crystal & space group & functional & result \\
\hline
Mo4P3 & Pnma & r2SCAN meta-GGA & absorption of a small sphere in water (400 to 700 nm) 11 μm²/μm³; absorption of a small sphere in water (700 to 1350 nm) 4.1 μm²/μm³ \\
orthorhombic InCrZrS$_3$ & Cmcm & r2SCAN meta-GGA & electrons per atom (filled shells, In 5s) 1.7; band centre from the Fermi level (filled shells, In 5s) -4.55 eV; electrons per atom (filled shells, In 5p) 1.2; electrons per atom (filled shells, Cr 3d) 4.9; band centre from the Fermi level (filled shells, Cr 3d) -2.40 eV; electrons per atom (filled shells, Zr 4d) 2.7 \\
monoclinic LiBa$_4$Pu$_3$O$_{12}$ & C2/m & r2SCAN meta-GGA & hole mass (at 5° from a) 1.5 m_e; hole mass (at 5° from the normal to the ab plane) 6.2 m_e; hole mass (along b) 8.3 m_e \\
tetragonal ScPt$_5$Al & P4/mmm & r2SCAN meta-GGA & quadrupole coupling size (Al) 0.179 MHz; highest NQR line (Al) 0.054 MHz \\